Cr2S3 (space group R-3c, No. 167); PBEsol; maximum site-projected spin moment 2.764 μ_B [experiment: Cr2S3 (β, R-3): ordered moment = 1.82 μB (for Cr, 4.2 K, Cr III site)]
ZnIrBa2O6 (space group Fm-3m, No. 225), under biaxial strain of +2% in the (001) plane, other dimensions fixed; HSE06 (remark: not the ground state); maximum site-projected spin moment 1.419 μ_B; E_strained − E_unstrained 9.068 meV per atom; avg. in-plane stress (+ = tension) 5.156 GPa